When tetragonal Be8 Ca1 Cd7 O16 in I-4 is calculated with r2SCANh, the calculated E_gap with SO coupling is 2.95 eV, the calculated density is 5.83 g/cm3 and the formation energy with respect to competing phases is 126 meV per atom.

When monoclinic Bi12 In1 O48 Sc11 in C2 is calculated with r2SCANh, the calculated E_gap with SO coupling is 2.46 eV, the calculated density is 7.16 g/cm3 and the formation energy with respect to competing phases is 29 meV per atom.

We ran HSEsol on cubic Cu12 Nb3 Ta1 Te16 in I-43m and found that its calculated E_gap with SO coupling is 1.45 eV, its calculated density is 6.56 g/cm3 and its formation energy with respect to competing phases is 0 meV per atom.

When rhombohedral Hf1 Mg16 O48 Sn15 in R3 is calculated with r2SCANh, the calculated E_gap with SO coupling is 4.56 eV, the calculated density is 5.78 g/cm3 and the formation energy with respect to competing phases is 17 meV per atom.

When monoclinic Ag2 Al7 B1 Ga2 S16 in C2 is calculated with HSE, the calculated E_gap with SO coupling is 2.75 eV, the calculated density is 3.00 g/cm3 and the formation energy with respect to competing phases is 55 meV per atom.

We ran HSE on monoclinic Cd1 O32 Sr7 Ti12 in Cm and found that its calculated E_gap with SO coupling is 4.44 eV, its calculated density is 4.42 g/cm3 and its formation energy with respect to competing phases is 29 meV per atom.

When Ba7CaZn16O24 in Fmmm is calculated with r2SCANh, the calculated E_gap with SO coupling is 2.90 eV, the calculated density is 6.47 g/cm3 and the formation energy with respect to competing phases is 43 meV per atom.

We ran r2SCANh on tetragonal Be8 Cd7 Ge16 Hg1 P32 in I-4 and found that its calculated E_gap with SO coupling is 1.72 eV, its calculated density is 4.22 g/cm3 and its formation energy with respect to competing phases is 44 meV per atom.

When monoclinic Cs4 In1 P8 S28 Sc3 in C2 is calculated with HSEsol, the calculated E_gap with SO coupling is 3.20 eV, the calculated density is 2.75 g/cm3 and the formation energy with respect to competing phases is 0 meV per atom.

We ran r2SCANh on tetragonal Be7 Cd8 Hg1 O16 in I-4 and found that its calculated E_gap with SO coupling is 1.93 eV, its calculated density is 6.72 g/cm3 and its formation energy with respect to competing phases is 154 meV per atom.

We ran HSE on Y16Zr15GeO56 in R-3m and found that its calculated E_gap with SO coupling is 4.40 eV.

We ran r2SCANh on monoclinic C8 Ga24 N24 Pb1 Si7 in Cm and found that its calculated E_gap with SO coupling is 3.44 eV, its calculated density is 5.82 g/cm3 and its formation energy with respect to competing phases is 110 meV per atom.